First-principles data

According to LAK, a vanadium dopant on a W site in tetragonal Al2WO6 (P42/mnm) (substituted fraction x = 1/4) (remark: doubtful: it includes the strain energy of another functional's geometry) has a substitutional energy of 1.75 eV.